{"formula": "Mo-doped α-Ga2O3 (R-3c) with 6.25% of the Ga sites substituted (2.6×10²¹ cm⁻³)", "case": "periodic array of neutral dopants, at the undoped r2SCAN lattice, no spin-orbit coupling", "xc": "HSE06 on r2SCAN geometries", "remark": "not checked against measurements", "mean energy of the majority-spin Mo d level in the conduction band (above the valence band edge) [eV]": 8.27, "bottom of the majority-spin Mo d level in the conduction band (above the valence band edge) [eV]": 8.07, "top of the majority-spin Mo d level in the conduction band (above the valence band edge) [eV]": 8.46, "filling of the majority-spin Mo d level in the conduction band [%]": 0.0, "share on Mo of the majority-spin Mo d level in the conduction band [%]": 39}